With r²SCAN, we obtain for Ni12CuB5 [Immm] an avg. Bader charge (Ni) of 0.08 e, an avg. Bader charge (Cu) of -0.09 e and an avg. Bader charge (B) of -0.17 e.
With r²SCAN, we obtain for MgWNi$_6$ [P4/mmm] an avg. Bader charge (Mg) of 1.59 e, an avg. Bader charge (W) of 0.86 e and an avg. Bader charge (Ni) of -0.41 e.
With r²SCAN, we obtain for Ba$_{10}$TiRu$_4$O$_{20}$ [Fmm2] an avg. Bader charge (Ba) of 1.55 e, an avg. Bader charge (Ti) of 2.30 e, an avg. Bader charge (Ru) of 1.78 e and an avg. Bader charge (O) of -1.25 e.
Calculations on CrZr3S6 [R-3] with r²SCAN yield an avg. Bader charge (Cr) of 1.22 e, an avg. Bader charge (Zr) of 2.01 e and an avg. Bader charge (S) of -1.21 e.
Calculations on PdAs$_2$O$_6$ [P$\bar{3}$1m] with r²SCAN yield an avg. Bader charge (Pd) of 1.24 e, an avg. Bader charge (As) of 2.87 e and an avg. Bader charge (O) of -1.16 e.
With r²SCAN, we obtain for Ba2Zn3Si [Fmmm] an avg. Bader charge (Ba) of 1.20 e, an avg. Bader charge (Zn) of -0.44 e and an avg. Bader charge (Si) of -1.08 e.
With r2SCAN+U, we obtain for Co3(PO4)4 [P21/c] an avg. Bader charge (Co) of 1.89 e, an avg. Bader charge (P) of 3.89 e and an avg. Bader charge (O) of -1.33 e.
With r2SCAN+rVV10, we obtain for Ba$_4$PdCu [P2/m] an avg. Bader charge (Ba) of 0.78 e, an avg. Bader charge (Pd) of -1.66 e and an avg. Bader charge (Cu) of -1.41 e.
With r²SCAN, we obtain for NbCrCo [Imma] an avg. Bader charge (Nb) of 0.85 e, an avg. Bader charge (Cr) of 0.01 e and an avg. Bader charge (Co) of -0.85 e.
With r2SCAN+U, we obtain for Cu$_3$Ru$_4$O$_{12}$ [Im$\bar{3}$] an avg. Bader charge (Cu) of 1.23 e, an avg. Bader charge (Ru) of 2.01 e and an avg. Bader charge (O) of -0.98 e.
Calculations on AgIrS2 [P21/m] with r²SCAN yield an avg. Bader charge (Ag) of 0.30 e, an avg. Bader charge (Ir) of 0.62 e and an avg. Bader charge (S) of -0.46 e.
Calculations on Ga4As3P [P-43m] with r²SCAN yield an avg. Bader charge (Ga) of 0.80 e, an avg. Bader charge (As) of -0.77 e and an avg. Bader charge (P) of -0.89 e.
Calculations on Co$_2$Sc$_3$B$_2$N$_3$ [I4/mmm] with r²SCAN yield an avg. Bader charge (Co) of -0.17 e, an avg. Bader charge (Sc) of 1.86 e, an avg. Bader charge (B) of 0.40 e and an avg. Bader charge (N) of -2.02 e.
Calculations on La$_2$RhIrB$_2$N$_2$ [P$\bar{4}$m2] with r²SCAN yield an avg. Bader charge (La) of 1.78 e, an avg. Bader charge (Rh) of -0.44 e, an avg. Bader charge (Ir) of -0.79 e, an avg. Bader charge (B) of 0.83 e and an avg. Bader charge (N) of -2.00 e.
With r2SCAN+rVV10, we obtain for C$_3$H$_7$FeN$_2$O$_2$S [P$\bar{1}$] an avg. Bader charge (Fe) of 1.01 e, an avg. Bader charge (C) of -0.01 e, an avg. Bader charge (O) of -0.44 e, an avg. Bader charge (N) of 0.03 e, an avg. Bader charge (H) of 0.02 e and an avg. Bader charge (S) of -0.32 e.
With r2SCAN+rVV10, we obtain for C$_{14}$H$_{10}$FNOS [P$\bar{1}$] an avg. Bader charge (C) of 0.16 e, an avg. Bader charge (H) of 0.07 e, an avg. Bader charge (O) of -1.16 e, an avg. Bader charge (N) of -1.27 e, an avg. Bader charge (S) of 0.22 e and an avg. Bader charge (F) of -0.70 e.
Calculations on La$_3$Ir$_4$Zn$_7$ [C2/m] with r²SCAN yield an avg. Bader charge (La) of 1.50 e, an avg. Bader charge (Ir) of -1.39 e and an avg. Bader charge (Zn) of 0.16 e.
Calculations on InCrSbF$_6$ [P1] with r2SCAN+U+rVV10 yield an avg. Bader charge (In) of 0.96 e, an avg. Bader charge (Cr) of 1.56 e, an avg. Bader charge (Sb) of 2.22 e and an avg. Bader charge (F) of -0.79 e.
With r2SCAN+U, we obtain for Cr$_4$OF$_{11}$ [P1] an avg. Bader charge (Cr) of 2.12 e, an avg. Bader charge (O) of -0.81 e and an avg. Bader charge (F) of -0.70 e.
With r²SCAN, we obtain for LaNiAu [P21/c] an avg. Bader charge (La) of 1.44 e, an avg. Bader charge (Ni) of -0.51 e and an avg. Bader charge (Au) of -0.94 e.
With r²SCAN, we obtain for CaAgIn$_3$ [P2$_1$/m] an avg. Bader charge (Ca) of 1.38 e, an avg. Bader charge (Ag) of -0.68 e and an avg. Bader charge (In) of -0.23 e.
Calculations on Na$_2$CeNpN$_4$ [P2/m] with r²SCAN yield an avg. Bader charge (Na) of 0.84 e, an avg. Bader charge (Ce) of 2.00 e, an avg. Bader charge (Np) of 2.29 e and an avg. Bader charge (N) of -1.49 e.
Calculations on NbNi2B2 [I4/mmm] with r²SCAN yield an avg. Bader charge (Nb) of 1.58 e, an avg. Bader charge (Ni) of -0.15 e and an avg. Bader charge (B) of -0.63 e.
With r²SCAN, we obtain for Ba$_3$Ag$_3$Zn$_8$ [Immm] an avg. Bader charge (Ba) of 1.22 e, an avg. Bader charge (Ag) of -0.61 e and an avg. Bader charge (Zn) of -0.23 e.